r2SCAN predicts that an In atom (bonded to 5 O; 2.49 Å from the defect) at an O vacancy holding two H (charge +2; as one H on metal and a hydroxyl; the missing O was bonded to 2 In, 1 Ga and 1 Zn; nearest metals Ga at 1.9 Å, In at 2.2 Å, In at 2.6 Å, Zn at 2.6 Å and Zn at 3.5 Å) in underdense amorphous InGaZnO4 of density 4.75 g/cm³ (remark: such values missed their lab check, which had only other elements; a learned potential made the glass) has a nuclear quadrupole interaction constant C_Q(¹¹⁵In) of 184 MHz and a quadrupolar asymmetry parameter ηQ of 0.84.